Computed values

CSe2 (P42/mnm, no. 136), under 1 GPa pressure by r2SCAN (remark: doubtful) => effective mass of electrons 1.09 m_e